{"formula": "a free-standing (110) film of 6 cation layers cut from rutile (P42/mnm) TiO2", "case": "2×1 cell, bare, doped with 2 In for Ti and 1 O vacancy per 38 Å² cell, dopants in the middle layers", "xc": "r²SCAN on r²SCAN+rVV10 geometries", "remark": "not checked against measurements", "solution energy (taking up bixbyite In2O3 and giving off rutile TiO2) [eV per In]": 1.310, "magnitude of the change on doping in the vacuum-level step [eV]": 0.23}